r2SCAN+rVV10 run on Tl2ThTe3 (Pnma) finished: ρ_calc = 7.53 g/cm³, decomposition energy ΔEd (compound minus competing phases) = 28 meV per atom, cohesion energy = 3.99 eV per atom
r2SCAN run on Ta2Ba4S9 (C2/c) finished: ρ_calc = 4.73 g/cm³, decomposition energy ΔEd (compound minus competing phases) = 11 meV per atom